According to optPBE-vdW, neutral zirconium on the indium site (site 1 of 2) in Zr$_{3}$In [P6$_{3}$/mmc] (32 atoms per supercell) (remark: doubtful: the average over energy may be far from the value at the Fermi level itself, and can even change the other way) has a mean density of states in a window of roughly ±0.4 eV centred on E$_{F}$ of 1.056 states/eV per atom.

At the r2SCAN-L level, Cu$_{5}$AlP [P4/mmm] shows a mean density of states in a window of roughly ±0.4 eV centred on E$_{F}$ of 0.306 states/eV per atom.

At the rVV10 level, ScHf$_{3}$Te$_{8}$ [C2/m] shows a mean density of states in a window of roughly ±0.4 eV centred on E$_{F}$ of 0.287 states/eV per atom.

According to r2SCAN+SOC, a neutral Mo vacancy (site 1 of 2) in Ti2SiMoC4 [P3m1] (48-atom cell) has a mean density of states in a window of roughly ±0.4 eV centred on E$_{F}$ of 0.308 states/eV per atom.

At the DFT-HSE06 level, neutral aluminum on the titanium site (site 4 of 5) in Ti$_{5}$Cu$_{3}$Al$_{2}$ [P3m1] (40 atoms per supercell) shows a mean density of states in a window of roughly ±0.4 eV centred on E$_{F}$ of 0.513 states/eV per atom.

At the HSE06+D3(BJ) level, NbReS$_{4}$ [P$\bar{1}$] shows a mean density of states in a window of roughly ±0.4 eV centred on E$_{F}$ of 0.143 states/eV per atom.

At the revTPSS level, a scandium atom occupying a titanium lattice site (next to 1 Ge, 6 Ni and 4 Si) in Ti$_{4}$Ni$_{4}$GeSi$_{3}$ [Pm] (25% Sc-doped) shows a mean density of states in a window of roughly ±0.4 eV centred on E$_{F}$ of 0.627 states/eV per atom.

According to DFT-r2SCAN, NbW$_{3}$CN$_{3}$ [Cm] has a mean density of states in a window of roughly ±0.4 eV centred on E$_{F}$ of 0.356 states/eV per atom.

According to DFT (LDA), an antimony atom occupying an iron lattice site in Fe$_{2}$Al$_{3}$Si [Fd$\bar{3}$m] (1 in every 8 substituted) (remark: doubtful: the average over energy may be far from the value at the Fermi level itself, and can even change the other way) has a mean density of states in a window of roughly ±0.4 eV centred on E$_{F}$ of 0.472 states/eV per atom.

According to DFT-PBEsol, neutral selenium on the antimony site (site 1 of 2) in Sc$_{5}$Sb$_{4}$Se [Immm] (30 atoms per supercell) has a mean density of states in a window of roughly ±0.4 eV centred on E$_{F}$ of 0.351 states/eV per atom.

At the DFT-HSE06 level, Mo substituting for Pd (site 1 of 4) in Pd20Te7 [R-3] (1 in 20) shows a mean density of states in a window of roughly ±0.4 eV centred on E$_{F}$ of 0.360 states/eV per atom.

According to DFT (LDA), Ca$_{3}$CoRhO$_{6}$ [R$\bar{3}$c] has a mean density of states in a window of roughly ±0.4 eV centred on E$_{F}$ of 0.486 states/eV per atom, a spin polarisation near the Fermi level of -47.63 % and a maximum local spin moment of 2.648 Bohr magnetons. In experiments on it, the ordered moment is 3.7 μB (for Co, along c, ordered trigonal prismatic Co site, neutron diffraction).

According to DFT-r2SCAN, a neutral vacant tantalum site in TaNbFe$_{2}$B$_{2}$ [Amm2] (30 atoms per supercell) has a mean density of states in a window of roughly ±0.4 eV centred on E$_{F}$ of 0.409 states/eV per atom, a spin polarisation near the Fermi level of -20.54 %, a total spin magnetic moment of the cell of 22.93 Bohr magnetons and a maximum local spin moment of 2.774 Bohr magnetons.

At the TM level, Bi substituting for Ge (site 1 of 2) in Y8Ge5Te [I-4] (1 in 10) shows a mean density of states in a window of roughly ±0.4 eV centred on E$_{F}$ of 0.726 states/eV per atom.

At the DFT-r2SCAN level, a cobalt atom occupying a nickel lattice site in MgNiSn$_{2}$ [Cmmm] (1 in every 9 substituted) shows a mean density of states in a window of roughly ±0.4 eV centred on E$_{F}$ of 0.353 states/eV per atom.

According to MVS, a neutral vacant barium site in BaAuAl$_{2}$Ge [I4mm] (25 atoms per supercell) has a mean density of states in a window of roughly ±0.4 eV centred on E$_{F}$ of 0.293 states/eV per atom.

At the r2SCAN+rVV10 level, a neutral vacant selenium site (4-fold site) in Co$_{4}$PdSe$_{8}$ [I$\bar{4}$m2] (26 atoms per supercell) shows a mean density of states in a window of roughly ±0.4 eV centred on E$_{F}$ of 0.555 states/eV per atom.

At the WC level, RuFeSi [Cmcm] shows a mean density of states in a window of roughly ±0.4 eV centred on E$_{F}$ of 0.851 states/eV per atom, a spin polarisation near the Fermi level of -23.86 % and a maximum local spin moment of 2.024 Bohr magnetons.

At the DFT-HSE06 level, Sb substituting for Pd in TiPdGe [P-62m] (1 in 9) shows a mean density of states in a window of roughly ±0.4 eV centred on E$_{F}$ of 0.456 states/eV per atom.

At the DFT-HSE06 level, a chlorine atom occupying an oxygen lattice site (site 3 of 3) in KBa$_{3}$Nb$_{4}$O$_{12}$ [P4/mmm] (1 in every 24 substituted) shows a mean density of states in a window of roughly ±0.4 eV centred on E$_{F}$ of 0.211 states/eV per atom.

According to r2SCAN+D3(BJ), Sc$_{3}$PTe [P$\bar{1}$] has a mean density of states in a window of roughly ±0.4 eV centred on E$_{F}$ of 0.734 states/eV per atom.

According to HISS, Na substituting for Zr in ZrS [P4/nmm] (1 in 16) has a mean density of states in a window of roughly ±0.4 eV centred on E$_{F}$ of 0.408 states/eV per atom.

At the DFT-PBEsol level, a molybdenum atom occupying a tungsten lattice site (site 2 of 3) in Ta$_{2}$NbW$_{3}$C$_{6}$ [Cm] (1 in every 6 substituted) shows a mean density of states in a window of roughly ±0.4 eV centred on E$_{F}$ of 0.510 states/eV per atom.

At the r2SCAN+SOC level, a chlorine atom occupying a sulfur lattice site (next to 2 Ag and 2 As) in Ag$_{2}$AsS$_{3}$ [Cm] (1 in every 15 substituted) shows a mean density of states in a window of roughly ±0.4 eV centred on E$_{F}$ of 0.007 states/eV per atom.